DFT results

* copper at the (10-13)[1-210] symmetric tilt grain boundary in hcp ruthenium, energetically preferred site, 0.67 nm² of boundary area per solute atom: r2SCAN solute-to-nearest-Ru distance for the Cu solute 2.50 Å, atoms-in-molecules (AIM) charge of the Cu solute atom 0.05 e, Voronoi volume of the Cu solute 14.0 Å³